Calculated properties

monoclinic Na$_3$InP$_2$O$_8$ (C2/m, no. 12), neutral v$_{Na}$ (6-fold site), 42-atom simulation cell
functional: DD-RSH-CAM
calculated maximum bandgap in the neighbourhood of the Fermi energy: 6.167 eV
calculated electronic gap between occupied and empty levels: 0.478 eV
M$_{tot}$ per cell: 1 μB
largest local spin magnetic moment μ$_{spin}$: 0.310 μB

orthorhombic CsRb$_2$MgBr$_5$ (Immm, no. 71), Ca$_{Rb}$, 1 in every 8 substituted
functional: HLE17
calculated maximum bandgap in the neighbourhood of the Fermi energy: 4.508 eV
calculated electronic gap between occupied and empty levels: 0.000 eV

trigonal SrSnF$_6$ (P312, no. 149), neutral Li$_{i}$, 24-atom simulation cell
functional: HSE06 hybrid DFT
calculated maximum bandgap in the neighbourhood of the Fermi energy: 7.165 eV
calculated electronic gap between occupied and empty levels: 0.000 eV

orthorhombic CsSrCO$_3$F (Amm2, no. 38), La$_{Sr}$, 1 in every 4 substituted
functional: HSE06 hybrid DFT
remark: doubtful: the moment doesn't fit the electron count, so bands are partly filled on this k-mesh
calculated maximum bandgap in the neighbourhood of the Fermi energy: 6.067 eV
calculated electronic gap between occupied and empty levels: 0.000 eV
M$_{tot}$ per cell: 0.750 μB
largest local spin magnetic moment μ$_{spin}$: 0.328 μB

Cd2SnO4 (Pbam), C substituting for O (5-fold site), 1 in 16
functional: r2SCAN+D3(BJ)
calculated maximum bandgap in the neighbourhood of the Fermi energy: 0.559 eV
calculated electronic gap between occupied and empty levels: 0.559 eV

Sr2ScSbO6 (I4/m), Ca substituting for Sr, 1 in 8
functional: HSE06 hybrid DFT
calculated maximum bandgap in the neighbourhood of the Fermi energy: 5.649 eV
calculated electronic gap between occupied and empty levels: 5.649 eV

tetragonal Rb$_2$SrCdAs$_2$ (P$\bar{4}$m2, no. 115), neutral Cd$_{Sr}$, 24-atom simulation cell
functional: MS1
calculated maximum bandgap in the neighbourhood of the Fermi energy: 0.639 eV
calculated electronic gap between occupied and empty levels: 0.639 eV

sphalerite-type CdTe, Nb$_{Cd}$, with 25% niobium
functional: M06-SX
remark: doubtful: the moment doesn't fit the electron count, so bands are partly filled on this k-mesh
calculated maximum bandgap in the neighbourhood of the Fermi energy: 0.617 eV
calculated electronic gap between occupied and empty levels: 0.000 eV
M$_{tot}$ per cell: 2.75 μB
largest local spin magnetic moment μ$_{spin}$: 1.959 μB
observed: undoped CdTe (sphalerite, F-43m): band gap = 1.5 eV (at Γ)

monoclinic SnWO$_5$ (C2, no. 5), In$_{Sn}$, 1 in every 4 substituted
functional: r2SCAN meta-GGA
calculated maximum bandgap in the neighbourhood of the Fermi energy: 1.891 eV
calculated electronic gap between occupied and empty levels: 0.719 eV

rhombohedral ScO (R$\bar{3}$m, no. 166)
functional: HSE06 hybrid DFT
calculated maximum bandgap in the neighbourhood of the Fermi energy: 0.617 eV

orthorhombic Mg$_3$MnN$_3$ (Cmcm, no. 63), O$_{N}$ (6-fold site), 1 in every 12 substituted
functional: HSE06 hybrid DFT
calculated maximum bandgap in the neighbourhood of the Fermi energy: 0.809 eV
calculated electronic gap between occupied and empty levels: 0.809 eV
M$_{tot}$ per cell: 1 μB
largest local spin magnetic moment μ$_{spin}$: 2.703 μB

hexagonal Ba$_3$SrTa$_2$O$_9$ (P6$_3$/m, no. 176), N$_{O}$ (5-fold site), 1 in every 18 substituted
functional: r2SCANh
remark: doubtful
calculated maximum bandgap in the neighbourhood of the Fermi energy: 2.069 eV

RbKAuSb (Ama2), neutral Rb-on-K antisite, 32-atom cell
functional: DFT (PBEsol)
calculated maximum bandgap in the neighbourhood of the Fermi energy: 1.002 eV
calculated electronic gap between occupied and empty levels: 1.002 eV

monoclinic Pb$_4$SnS$_4$Se (C2/m, no. 12)
functional: HSE06 hybrid DFT
calculated maximum bandgap in the neighbourhood of the Fermi energy: 0.575 eV
calculated electronic gap between occupied and empty levels: 0.575 eV

rhombohedral CaTiO$_3$ (R$\bar{3}$, no. 148), S$_{O}$, 1 in every 24 substituted
functional: r2SCAN+D3(BJ)-ATM
calculated maximum bandgap in the neighbourhood of the Fermi energy: 3.307 eV
calculated electronic gap between occupied and empty levels: 3.307 eV
observed: undoped CaTiO3 (Pnma): band gap = 3.6 eV (approximate)

orthorhombic AgAlS$_2$ (Pna2$_1$, no. 33), Se$_{S}$ (site 2 of 2), 1 in every 16 substituted
functional: rMGGAC
calculated maximum bandgap in the neighbourhood of the Fermi energy: 3.063 eV
calculated electronic gap between occupied and empty levels: 3.063 eV
observed: undoped AgAlS2 (chalcopyrite, I-42d): band gap = 3.13 eV